Within r2SCAN+rVV10, Os₂TiGe in Fm3̄m, cubic is found to have a rigidity modulus of 137 GPa and an E of 355 GPa.

Within r²SCAN, CaSc₂O₃ in P3̄m1, trigonal is found to have a rigidity modulus of 104 GPa and an E of 257 GPa.

Within r²SCAN, Nb₆Mn₆Ge₄BSb in P6̄2m, hexagonal is found to have a rigidity modulus of 98 GPa and an E of 244 GPa.

Cu₂Au₂O₃ in I4₁/amd, tetragonal was studied in r2SCAN+rVV10, where its rigidity modulus equals 27.6 GPa and its E equals 77.9 GPa.

Within r²SCAN, Zr₂Re₂OsZn in Cmcm, orthorhombic is found to have a rigidity modulus of 92 GPa and an E of 243 GPa.

CoCr3Te6 in P-31m was studied in r²SCAN, where its rigidity modulus equals 27 GPa and its E equals 67 GPa.

SnSb₂Te in R3̄m, rhombohedral was studied in r2SCAN+rVV10, where its rigidity modulus equals 20 GPa and its E equals 50 GPa.

Within r²SCAN, ZrTi₂Ru in F4̄3m, cubic is found to have a rigidity modulus of 45 GPa and an E of 123 GPa.

Within r²SCAN, Fe₈B₁₅C in P1, triclinic is found to have a rigidity modulus of 232 GPa and an E of 560 GPa.

Within r²SCAN, Ca₂PdWO₆ in P2₁/c, monoclinic is found to have a rigidity modulus of 64 GPa and an E of 167 GPa.

Within r²SCAN, VMn₂Co₃B₃ in Pmma, orthorhombic is found to have a rigidity modulus of 166 GPa and an E of 406 GPa.

Be3SiB2 in P42/nmc was studied in r²SCAN, where its rigidity modulus equals 193 GPa and its E equals 415 GPa.

Within r²SCAN, Ba₃Ca₄Gd₃Lu₃NiTe₁₂ in R3, rhombohedral is found to have a rigidity modulus of 22 GPa and an E of 55 GPa.

Ba₆Ni₃Sc₂IrO₁₈ in P3m1, trigonal was studied in r2SCAN+U, where its rigidity modulus equals 73 GPa and its E equals 185 GPa.

Within r2SCAN+rVV10, Ca₂Bi₂(PO₄)₃Cl in P1, triclinic is found to have a rigidity modulus of 24 GPa and an E of 63 GPa.

TiTcO4 in P1 was studied in r2SCAN+U, where its rigidity modulus equals 102 GPa and its E equals 268 GPa.

Within r²SCAN, PON in C2 is found to have a rigidity modulus of 133 GPa and an E of 323 GPa.

Na3AgCd2Bi2O in Immm was studied in r²SCAN, where its rigidity modulus equals 18 GPa and its E equals 46 GPa.

CrZnP₂ in P6₃/mmc, hexagonal was studied in r²SCAN, where its rigidity modulus equals 47 GPa and its E equals 121 GPa.

antiperovskite Mn3GaC in Pm-3m was studied in GGA-PBEsol, where its rigidity modulus equals 138 GPa and its E equals 348 GPa.

Ba₂Ni₂CuN₂ in C2/c, monoclinic was studied in GGA-PBEsol, where its rigidity modulus equals 24 GPa and its E equals 65 GPa.

Within r²SCAN, NaScGaZr₂N₅ in P3m1, trigonal is found to have a rigidity modulus of 96 GPa and an E of 238 GPa.

Within r²SCAN, Cs₂SiH₆ in Fm3̄m, cubic is found to have a rigidity modulus of 9 GPa and an E of 22 GPa.

RbRaAs in F4̄3m, cubic was studied in r²SCAN, where its rigidity modulus equals 9 GPa and its E equals 25 GPa.

Within r²SCAN, Co3Ir4Sb in P4/mmm is found to have a rigidity modulus of 109 GPa and an E of 285 GPa.

V3PdSb4 in Cmcm was studied in r²SCAN, where its rigidity modulus equals 43 GPa and its E equals 111 GPa.

Within r2SCAN+U+rVV10, MoBr₂ in P2₁/c, monoclinic is found to have a rigidity modulus of 9 GPa and an E of 26 GPa.

Fe4CoNiPd2Al8 in I4/mmm was studied in r²SCAN, where its rigidity modulus equals 92 GPa and its E equals 228 GPa.

Within r2SCAN+U, MnFeF₆ in P3̄, trigonal is found to have a rigidity modulus of 33 GPa and an E of 76 GPa.

Hf₂Ta₄W₆Si in R3̄m, rhombohedral was studied in r²SCAN, where its rigidity modulus equals 92 GPa and its E equals 244 GPa.

Within r²SCAN, FePtSi₂ in Pmn2₁, orthorhombic is found to have a rigidity modulus of 94 GPa and an E of 238 GPa.

As measured, Bi2Se3 (R-3m) has a Young's modulus of 70 GPa (360 nm film on c-plane sapphire, nanoindentation). orthorhombic Bi2Se3 in Pnma was studied in r2SCAN+rVV10, where its rigidity modulus equals 14 GPa and its E equals 37 GPa.